Formula; System; Method; Remark; Standard deviation over sites at the top of the valence band of the formation energy (charge +2) [eV]
self-trapped holes (a peroxide at charge +2) in amorphous In-Ga-Zn oxide (In:Ga:Zn = 1:4:1); E_F at E_CBM, compared with the undefected film; HSE06; "a learned potential made the glass; not checked against measurements, and a related check on crystals missed"; 0.47